With r²SCAN+rVV10, we obtain for an individual Pt atom on the (100) surface of Ta a closest Ta separation at the diffusion saddle point (lowest-barrier hop) of 2.50 Å, a height h at the TS of the most favorable hop, above the top atom of the clean surface of 2.07 Å, a Bader partial charge at the lowest-barrier hop's transition state of -1.03 e and an adatom local spin magnetic moment, magnitude, by Hirshfeld analysis at the saddle of the minimum-barrier hop of 0.00 Bohr magnetons.